am-InGaZnO4, O atom (bonded to 3 In and 1 Zn; 2.80 Å from the defect) at an O vacancy (charge +2; the missing O was bonded to 3 In and 1 Ga; nearest metals In at 2.2 Å, Ga at 2.4 Å, In at 2.4 Å, In at 2.6 Å and Ga at 3.4 Å)
functional: LAK on r2SCAN geometries
remark: such values missed their lab check; a learned potential made the glass
¹⁷O quadrupolar coupling constant C_Q: 3.25 MHz